Computed values

formula; space group; case; method; remark; result
orthorhombic PtPdSi2(010) slab; Pmc21; film 12.1 angstroms in thickness; MACE-MPA-0 (machine-learned potential); -; surface energy 1.75 J/m2
trigonal AuInSn(11-20) slab; P3m1; film 7.5 angstroms in thickness; PET-OMAD-S (machine-learned potential); -; surface energy 0.59 J/m2
rock-salt zirconium mononitride(110) slab; Fm-3m; film 6.4 angstroms in thickness; LDA; doubtful: it includes the strain energy of another functional's geometry; surface energy 3.18 J/m2
ThCr2Si2-type BaRh2As2(101) slab; I4/mmm; film 3.8 angstroms in thickness; r2SCAN; -; "mean distance to the nearest neighbour 2.552 Å; distance between the film's outermost nuclei 2.581 Å; shortest distance between two atoms 2.352 Å"
LiCaSn; P-6m2; Cd substituting for Li (3-fold site), 1 in 12; r2SCAN; -; "lattice constant a 4.896 Å; lattice constant c 10.88 Å; mean distance from the doped site to its 3 nearest neighbours 2.870 Å; change in volume per atom 0.168 %"
Fe2PtNi; Pmmm; (110) surface, 8.5 Å film; PBEsol; -; work function 5.12 eV
triclinic ordered Si0.75Ge0.25O2; P1; -; r2SCAN; -; "theoretical widest gap near the Fermi level 5.784 eV; theoretical gap between filled and empty levels 5.784 eV"
rutile vanadium dioxide(100) slab; P42/mnm; film 6.8 angstroms in thickness; PBE; -; density of states within about 0.2 eV of the Fermi level 0.838 states/eV per atom
cubic AuMn; Pm-3m; neutral manganese antisite on the gold site (Mn_Au), 32-atom host supercell, Mn-rich regime; r2SCAN; doubtful: it includes the strain energy of another functional's geometry; formation energy 0.25 eV
lithium hydroxide; -; neutral missing oxygen atom (V_O) in a sheet, 24 atoms per supercell, pure elements as reference; MACE-MPA-0 (machine-learned potential); -; formation energy 4.67 eV
Pd2Ni3; -; (100) slab, approximately 7 Å thick, {211} in cubic notation, with indium replacing the outermost palladium; PBEsol; -; work function 4.47 eV
cubic ordered Mg0.25Zn0.75O; Pm-3m; neutral magnesium antisite on the zinc site (Mg_Zn), 32 atoms per supercell, pure elements as reference; r2SCAN; doubtful: it includes the strain energy of another functional's geometry; formation energy -2.85 eV